monoclinic SnGe13 (space group Cm) was studied in PBE, where its formation energy equals 0.02 eV atom⁻¹.
Within r2SCAN, orthorhombic HfPtSi (space group Pnma) is found to have a formation energy of -1.16 eV atom⁻¹.
Within r2SCAN+D3(BJ)-ATM, triclinic TaNbS5 (space group P1) is found to have a formation energy of -0.93 eV atom⁻¹.
Within PBE, ZrVSe4 (space group P4/mmm) (remark: doubtful: it includes the strain energy of another functional's geometry) is found to have a formation energy of -0.69 eV atom⁻¹.
AlWN2 (space group P-3m1) was studied in vdW-DF-C09, where its formation energy equals -1.01 eV atom⁻¹.
Within LDA, TaNbP2 (space group P3m1) (remark: doubtful: it includes the strain energy of another functional's geometry) is found to have a formation energy of -0.16 eV atom⁻¹.
Within PBEsol, tetragonal AgInSe2 (silver indium diselenide) (space group I4/mcm) (remark: doubtful: it includes the strain energy of another functional's geometry) is found to have a formation energy of -0.16 eV atom⁻¹. Experimentally, AgInSe2 (I-42d) has a formation enthalpy of -241.8 kJ/mol.
Within SevenNet-l3i5 (machine-learned potential), monoclinic HfSnO4 (space group P21/m) is found to have a formation energy of -2.51 eV atom⁻¹.